F_i in amorphous InGaZnO4, site occupied as fluoride at defect charge -1, F bound 1.99 Å from Ga and 2.32 Å from Zn, electron chemical potential at the CBM, ½F2 reference state by HSE06 (remark: a learned potential made the glass; not checked against measurements; one site in one model) → ΔEf (charge -1) -3.24 eV
amorphous InGaZnO_x (In/Ga/Zn molar ratio 4/2/3), O atom (bonded to 2 In, 1 Ga and 1 Zn; 3.85 Å from the defect) at interstitial H (charge -1; as H on metal; nearest metals In at 1.9 Å, In at 1.9 Å, Zn at 3.5 Å, Zn at 3.5 Å and In at 3.6 Å) by HSE06 on r2SCAN geometries (remark: such values missed their lab check; a learned potential made the glass; usually not the lowest form at this charge; includes a lasting rearrangement of the glass) → ¹⁷O QCC (C_Q) 1.91 MHz
gas-phase reaction Y(NMe2)3 → YH(NMe2)2 + MeN=CH2 by ωB97M(2)//PBE0-D3(BJ) (remark: not checked against measurements) → reaction enthalpy at 298 K 187.6 kJ/mol
AlN (P63mc), wurtzite-type, uniaxial tensile stress ∥ [2-1-10] added to a fixed isotropic tension of 2 GPa, cell otherwise relaxed, stress and strain taken from the prestressed state by HSE06 on r2SCAN geometries (remark: on a coarse k-mesh that may miss the band edges) → band gap at the r2SCAN maximum stress 4.18 eV
MgO (Fm-3m), Ge on Mg's site, charge 0, atom: O with 5 Mg at 2.02 to 2.13 Å and 1 Ge at 2.23 Å, 2.2 Å from the defect by PBEsol ΔSCF on r2SCAN geometries (remark: such values missed their lab check) → O 1s BE shift vs. pristine crystal -0.32 eV
SiCl4 adsorption complex on hydroxylated wz-ZnO(10-10) (3.0 terminal OH/nm², 3.0 bridging OH/nm², 3.0 H2O/nm²), non-dissociative adsorption, θ = 0.75 nm⁻² by HSE06-D3//r2SCAN+rVV10 (remark: not checked against measurements; partly dissociated, with a bond stretched by over 18%; at best metastable, as a reacted form is lower in r2SCAN+rVV10; a bond of the surface opens) → adsorbate binding energy Eb (more negative = stronger binding) -0.86 eV
gaseous BFBr2⁺, doublet, cation of: dibromofluoroborane by ωB97X-D3(BJ) → Hirshfeld charge q(B) 0.32 e, Hirshfeld charge q(F) -0.04 e, Hirshfeld charge per Br atom 0.36 e, Hirshfeld spin on B 0.01, Hirshfeld spin on F 0.00, Hirshfeld spin density on each bromine atom 0.49
bilayer of α-In2Se3-type Ga2Se3 (fourfold side down) sliding from AbBcA BcCaB to AbBcA CaAbC stacking, registry given bottom first, anions in caps by optB86b-vdW (remark: not checked against measurements; rough, as the gap is nearly or fully closed) → change in the potential step ΔV = V(vacuum above) − V(vacuum below) -5.0 mV, 2D ferroelectric polarization (half the magnitude of the out-of-plane dipole change per area on switching) 0.022 pC/m
Mo(110) with adsorbed Al(CH3)Br by optB88-vdW//rev-vdW-DF2 (remark: the same calculation in rev-vdW-DF2 missed its lab check; a bond is so stretched that an adsorbate may be little more than its pieces; some starts fell apart, so it may be short-lived) → formation energy (reference phases: Al(s), HBr(g), CH4(g), H2(g)) -2.82 eV
beta-Si3N4, point defect C(N), charge 0, spin 1/2, on the N site with 3 Si at a mean 1.73 Å, about C3h symmetry, nucleus: N with 3 Si at 1.74 Å, 2.84 Å from the atom with the most spin, mean of 2 alike by HSE06 → ¹⁴N Fermi contact hyperfine constant 7.27 MHz, ¹⁴N anisotropic hyperfine constant b (A∥ = a + 2b) 3.51 MHz, quadrupolar coupling constant CQ for nitrogen-14 -1.96 MHz, asymmetry of the EFG tensor 0.00, Voronoi atomic spin population ρ 0.063 electrons, integrated s spin density inside the atomic PAW sphere 0.003 electrons
a-SiO2 (4.1 OH/nm²), tricarbonyl(2,3-dimethylbutadiene)ruthenium adsorbed on a full inhibitor layer of trimethoxy(propyl)silane (bound by Si(nPr)(OMe)3 + H* → SiC5H13O2* + CH4O; 2.8 per nm²), less one molecule per cell,, surface cell area 1.45 nm², p = 10 Pa by transition-state theory on ωB97M-V//r2SCAN+rVV10 (remark: not checked against measurements; one patch of a glass that a learned potential made; the slab has a lower form; with estimated vibrations) → lg θeq for molecular adsorption at 250 °C, with no reactions considered -6.5
interstitially incorporated Li in amorphous Ta4N5, largest interstitial voids as initial sites, relaxed, arithmetic mean over sites by RPBE on r2SCAN geometries (remark: the same calculation in r2SCAN missed its lab check; a learned potential made the glass; the glass settled further at some sites; single hops understate the barrier to diffusion) → minimum migration energy for one hop 1.01 eV, transition-state solution energy for the easiest hop, relative to bulk lithium 0.23 eV
Si, H(i)–Pd(Si), total magnetization (μB): 0 for q = +1, 1 for q = 0 by DD-r2SCAN (remark: the carrier changes its orbital on the way; such barriers missed their lab check, and real ones can be far lower) → electron capture barrier from Marcus theory (initial charge state +1) 0.77 eV
the Zr adatom on Si/Zr-terminated C49 ZrSi2(001), ideal cut by RPBE + transition-state theory with r2SCAN vibrations (remark: the same calculation in r2SCAN missed its lab check on pure metals' adatoms; its lowest form is Zr on Si's site plus Si adatom; a lower path may exist; uses lower magnetic states in which it wasn't relaxed; this ideal face wouldn't be stable in equilibrium) → log10 of the [100]-direction defect diffusion coefficient in cm²/s at 300 °C -13.1, log10(δD_s / cm³ s⁻¹) at 100 °C along [100], stoichiometric crystal -50.6, log10(δD_s / cm³ s⁻¹) at 300 °C along [100], stoichiometric crystal -36.3, log10(δD_s / cm³ s⁻¹) at 400 °C along [100], stoichiometric crystal -32.4
Ru(0001), with a quarter layer of O in hcp hollows (2×2), reaction Ru(dmbd)(CO)3 → C9H9O3Ru* + H* (by C-H scission, on the surface's metal atoms; Ru(dmbd)(CO)3 = tricarbonyl(2,3-dimethylbutadiene)ruthenium), 1.01 nm² cell, gas at 10 Pa by transition-state theory on optB88-vdW//r2SCAN+rVV10 (remark: r2SCAN+rVV10 missed its lab check on sticking probabilities; with estimated vibrations) → log10[k(250 °C)/s⁻¹] for the adsorbed precursor state reacting -2.5
gaseous NbF2 by ωB97M-V//PBE0-D3(BJ) → ground-state spin multiplicity 4
Ni in place of one Si atom 0.6 Å below the Ni-terminated δ-Ni2Si(100) surface, axes chosen so that b < a < c by BEEF-vdW on rescaled rev-vdW-DF2 geometries (remark: the same calculation in rev-vdW-DF2 missed its lab check on pure metals) → solute segregation energy (zero at the corresponding site 3.5 Å deep, negative where this site is more stable) 0.22 eV
α-Al2O3 (R-3c), Zn on Al's site, charge +1, spin 1, about C3 symmetry by DD-PBE0 on HSE06 geometries → N↑ − N↓ summed over all Al atoms -0.04 electrons, N↑ − N↓ summed over all O atoms 1.88 electrons, N↑ − N↓ summed over all Zn atoms 0.16 electrons
third transition state in the aqueous cleavage of the B-O bond of B(OH)F-OSi(OH)3 (a cluster model of borosilicate glass) by acid hydrolysis with H3O⁺, 3 further explicit waters, etchant at 1 mol/L, associative path; at this point: B-O breaks by ωB97M-V/SMD//B3LYP-D4 → B-O Wiberg bond order (bond to the leaving group) 0.31, IAO partial charge of the central B 1.01 e, IAO atomic charge on the departing O atom -0.81 e
loss of one H atom from adsorbed C2H4 to the Rh(111) surface, leaving CH2CH* and H*, at a carbon precoverage of 4.0 atoms per nm², 1.01 nm² of surface per periodic cell by RPBE//rev-vdW-DF2 (remark: any barrier to entering the layer is left out) → ETS relative to the gas-phase reactant 0.43 eV
gas-phase reaction Ir(Me-amd)(CO)2 → Ir(Me-amd)(CO) + CO, Me-amd: N,N'-dimethylacetamidinate by r2SCAN+rVV10//PBE0-D3(BJ) (remark: not checked against measurements) → reaction enthalpy at 298 K 301.1 kJ/mol
amorphous InGaZnO_x (In/Ga/Zn molar ratio 5/1/6), O atom (neighbours Ga at 1.84 Å (which has 4 O), Zn at 1.95 Å (3 O), In at 2.10 Å (5 O); 2.49 Å from the defect) at an O vacancy holding two H (charge +1; as two H on metals; the missing O was bonded to 4 Zn; nearest metals Zn at 1.8 Å, Zn at 1.9 Å, Zn at 1.9 Å, Zn at 2.1 Å and Ga at 3.5 Å) by r²SCAN (remark: a learned potential made the glass; the structure isn't a minimum in HSE06; this form is never the stable one in HSE06) → ¹⁷O a_iso -13.7 MHz, smallest-magnitude principal value of the ¹⁷O hyperfine tensor -7.5 MHz, principal ¹⁷O hyperfine coupling constant of intermediate magnitude -7.6 MHz, largest-magnitude ¹⁷O A-tensor principal component -26.0 MHz
NiAl(110) surface carrying 4.3 Cl atoms per nm² on its terrace, etch step *AlCl + *Cl → AlCl2(g) (the Al is an adatom, and takes Cl from the terrace), simulation cell with a 0.92 nm² cross-section parallel to the surface by RPBE//r2SCAN+rVV10 (remark: not checked against measurements; a higher saddle may lie on the way) → energy barrier 0.04 eV, reverse barrier from the adsorbed products 0.56 eV
V_O in amorphous In-Ga-Zn-O (In:Ga:Zn = 5:1:3 at. ratio), sample #6, 168 atoms by HSE06 (relaxed in HSE06) (remark: a learned potential made the glass; not checked against measurements; the RPA puts such levels lower in energy) → thermodynamic (+2/0) level measured downwards from the conduction band minimum, with the site optimized separately for each charge state -0.58 eV